Formula	Case	Method	Remark	Segregation energy at the most favourable site relative to the corresponding bulk RuAl site, negative if bound [eV]
Mn substituting for Ru at the Σ3 (112)[1-10] symmetric tilt grain boundary in CsCl-type RuAl	1.15 solute atoms per nm²	PBEsol	not checked against measurements	-0.30